First-principles data

- SiO₂ glass of ordinary density modelled by the bond-switching method, one Cl2 molecule: rev-vdW-DF2 on r2SCAN+rVV10 geometries (remark: not checked against measurements; the glass is a bond-switching model) insertion energy at the most favorable site (from the gas phase, negative when bound, median across 5 cells) -0.43 eV
- the reaction TiCp2* → Ti(cyclo[CCHCHCHCH])(Cp)* + H* on Si/Ti-terminated Ti5Si3(0001): rev-vdW-DF2 (remark: this method puts whole depositions too far uphill; the program warned about an electronic state; an adsorbate's ring lies on the surface, and has nearly left its metal) ΔrE for separately adsorbed species -1.16 eV
- a rearranged form of bare β-Si3N4(0001), after adsorbing 5.3 H per nm², 1.50 nm² cell: r2SCAN+rVV10 (remark: a rebuilt layer, which a real surface needn't reach; from a provisional projection) ⟨ICOHP⟩ of H–Si bonds, added H bound to 1 Si -6.42 eV, mean ICOBI per H–Si bond, added H with 1 Si neighbors 0.86
- 3C-SiC (F-43m), Cu on C's site, neutral, 3 unpaired electrons, 1e20 defects/cm³: HSE06 (partly with r2SCAN force constants) + T-matrix and Boltzmann transport (remark: the same calculation in r2SCAN missed its lab check; leaves out scattering by the defect's spin or reorientation; from a small supercell, whose images affect the defect strongly) defect contribution to the mean phonon scattering rate at 2 THz 0.72 ns⁻¹, defect contribution to the mean phonon scattering rate at 3 THz 12 ns⁻¹, defect contribution to the mean phonon scattering rate at 4 THz 630 ns⁻¹, defect contribution to the mean phonon scattering rate at 6 THz 55 ns⁻¹, defect contribution to the mean phonon scattering rate at 8 THz 110 ns⁻¹, defect contribution to the mean phonon scattering rate at 12 THz 120 ns⁻¹